{"formula": "orthorhombic perovskite-type yttrium orthoaluminate (100) with a silver(001) overlayer", "xc": "r2SCAN+rVV10", "separation between the metal and substrate slabs [Å]": 2.17}